Computed values

[r²SCAN] Ag6Zn5 intermetallic (C2/m): mean Bader charge (Ag) = -0.17 e, mean Bader charge (Zn) = 0.20 e
[r²SCAN] Rb2ZnGe2O6 (C222_1): mean Bader charge (Rb) = 0.87 e, mean Bader charge (Zn) = 1.33 e, mean Bader charge (Ge) = 2.43 e, mean Bader charge (O) = -1.32 e
[r²SCAN+rVV10] Bi2S2ICl (Pmm2): mean Bader charge (Bi) = 1.43 e, mean Bader charge (S) = -0.93 e, mean Bader charge (I) = -0.37 e, mean Bader charge (Cl) = -0.63 e
[r²SCAN] indium(III) phosphate (Pnma): mean Bader charge (In) = 2.11 e, mean Bader charge (P) = 3.89 e, mean Bader charge (O) = -1.50 e